Simulation summary

## bare monoclinic ZrO2(-111), surface O atom (bonded to 3 Zr, and to Hf of the adsorbate; 0.5 Å below the adsorbate-free surface's top heavy atom) beside the adsorbed product of the step Hf(NEtMe)4 → Hf(NEtMe)3* + NEtMe*, coverage 0.75 per nm²
r2SCAN+rVV10 results
remark: the product may have lower forms
shortest bond length O-Zr: 2.21 Å
longest bond length O-Zr: 2.30 Å
bond length O-Hf (to the adsorbate): 2.44 Å